Computed values

Within r2SCAN, FeCu3 intermetallic (P-6m2) is found to have a volume of 11.6 Å³ per atom.
Within r2SCAN, Ta3Mn2Ru intermetallic (P4/mmm) is found to have a volume of 14.6 Å³ per atom.
Within r2SCAN, NaGdMo2O8 (sodium gadolinium molybdenum oxide) (I-4) is found to have a volume of 12.9 Å³ per atom.
CsMgAsO4 (R-3) was studied in r2SCAN, where its volume equals 16.7 Å³ per atom.
Within r2SCAN, Y3Pd4Al2 intermetallic (C2/m) is found to have a volume of 20.4 Å³ per atom.
Within r2SCAN, Ba2Au7Al12 (P-6) is found to have a volume of 19.2 Å³ per atom.
Within r2SCAN, Ni3Ga2Al intermetallic (P4/mmm) is found to have a volume of 11.8 Å³ per atom.
Within r2SCAN+rVV10, Na3LaI6 (sodium lanthanum iodide) (C2) is found to have a volume of 38.9 Å³ per atom.